First-principles data

CsBr (R3m) by DD-r2SCANH -> calculated smallest valence-to-conduction band gap at the same k-point 7.148 eV [experimental value: CsBr (Pm-3m): band gap 7.3 eV]